According to r2SCAN shifted to the HSE06 gap, LaAuO3 in Pbcm has an index of refraction along a at a wavelength of 589 nm of 2.14, a refractive index at 589 nm for light polarized along b of 2.28 and a RI at 589 nm (along c) of 2.50. At the r2SCAN+U level, VB4O7 in Cmcm shows a shear modulus μ of 131 GPa, a modulus of elasticity in tension of 329 GPa, a ν of 0.25, a ρ_calc of 3.68 g/cm3, a bulk modulus −V(∂P/∂V) of 214 GPa and a universal elastic anisotropy (AU) of 0.36. At the r²SCAN level, Sc2Cu4Be3 in Fmmm, no. 69 shows an imaginary part of the interband dielectric function at 3 eV of 12 and an imaginary part of the interband dielectric function at 5 eV of 7.4. According to r²SCAN, Sr5Zn in C2/m, no. 12 has a closest Sr–Zn contact distance of 3.31 angstrom and a first-neighbor distance r(Sr–Sr) of 3.89 angstrom. According to r²SCAN, Pd3SnO6 in Cmmm, no. 65 has a closest Pd–O contact distance of 1.97 angstrom and a closest Sn–O contact distance of 2.15 angstrom. At the r2SCAN+rVV10 level, C28H34N4O2 in P-1, no. 2 shows a computed band-gap energy of 1.87 eV. At the r²SCAN level, Zr2Ru3In in P4/mmm, no. 123 shows a colour parameter L* of 76, a CIE 1976 a* coordinate of 0.00, a CIELAB b* of -1 and a chroma in the CIE L*a*b* colour space of 1. At the r²SCAN level, V in Pm-3n shows an imaginary part of the interband dielectric function at 0.5 eV of 149, an imaginary part of the interband dielectric function at 0.75 eV of 92, an imaginary part of the interband dielectric function at 1 eV of 62, an imaginary part of the interband dielectric function at 1.25 eV of 44, an imaginary part of the interband dielectric function at 1.5 eV of 40 and an imaginary part of the interband dielectric function at 2 eV of 29. At the r²SCAN level, La4Ag2Au3 in C2/m, no. 12 shows a ρλ along the worst axis of 26.7 ×10⁻¹⁶ Ω m². At the r²SCAN level, In4Ga5Bi in Pmmn, no. 59 shows a plasma frequency of 5.14 eV, a Fermi velocity vF (rms) of 7.81 ×10⁵ m/s, a product of resistivity and mean free path of 15.7 ×10⁻¹⁶ Ω m², a lowest plasma frequency ωp of 4.28 eV, a maximum plasma energy ħω_p of 6.07 eV and a ρ0λ along the best axis of 12.0 ×10⁻¹⁶ Ω m². At the r²SCAN level, BaCdGaF7 in C2/c, no. 15 shows a closest Ga–F contact distance of 1.87 angstrom, a closest Cd–F contact distance of 2.16 angstrom and a closest Ba–F contact distance of 2.64 angstrom. According to r2SCAN+rVV10, UGeTe4 in Cmc21 has a closest Ge–Te contact distance of 2.69 angstrom, a first-neighbor distance r(Te–Te) of 2.75 angstrom and a closest U–Te contact distance of 3.11 angstrom. According to r²SCAN, MgRuZn in Imma, no. 74 has a Ru 4d partial density of states at the Fermi level per eV per Ru atom of 0.76 and a Zn 3d partial density of states at the Fermi level per eV per Zn atom of 0.016. According to r²SCAN, Na2TaPN4 in I-4, no. 82 has a computed direct gap Eg^dir of 3.66 eV and a computed band gap in the presence of spin-orbit coupling of 3.23 eV. At the r²SCAN level, TiPd8Sb2 in Immm, no. 71 shows a Sb 5p orbital occupancy per atom of 3.3 and an occupied Sb 5p band center relative to the Fermi level of -4.58 eV. At the r²SCAN level, Dy3NiGaSe7 in P63, no. 173 shows a net moment of the non-4f electrons of 0.00 μB per formula unit. At the r2SCAN+U level, SrGeVO5 in C2/c, no. 15 shows a shear modulus μ of 40.2 GPa, a modulus of elasticity in tension of 109 GPa, a ν of 0.36, a ρ_calc of 4.84 g/cm3, a bulk modulus −V(∂P/∂V) of 127 GPa and a universal elastic anisotropy (AU) of 15. At the r²SCAN level, VPt14Zn in P4/mmm, no. 123 shows a density of states at the Fermi energy including spin-orbit interaction of 1.10 per eV per atom and a cohesive energy including spin-orbit coupling of 5.11 eV atom⁻¹. According to r²SCAN, TlEuW2O8 in C2/c, no. 15 has a volume of 13.7 A^3/atom. According to r²SCAN, BaPoTeO6 in P312, no. 149 has an E_above_hull of 26 meV per atom, an energy of cohesion of 4.25 eV atom⁻¹, a ρ_calc of 6.10 g/cm3 and a ΔHf (incl. SOC) of -1.551 eV atom⁻¹. According to r²SCAN, Hf2Zr4C3P3 in C2/c has an E_form of -1.24 eV atom⁻¹. According to r²SCAN, Ag14AuAs in Amm2, no. 38 has an As 4p orbital occupancy per atom of 3.9 and an occupied As 4p band center relative to the Fermi level of -3.61 eV. According to r2SCAN + SOC, NH4CsBr2 in I41/amd, no. 141 has a hole-band spin splitting of 0.00 meV, a valence-band spin-splitting constant of 0.00 eV Å, a conduction-band spin splitting of 0.00 meV and a CB spin-splitting coefficient α of 0.00 eV Å. At the r²SCAN level, Y6As2P3Se in C2/m shows an absorption cross section per unit volume of a small sphere in water from 400 to 700 nm of 10 μm²/μm³ and an absorption cross section per unit volume of a small sphere in water from 700 to 1350 nm of 4.8 μm²/μm³.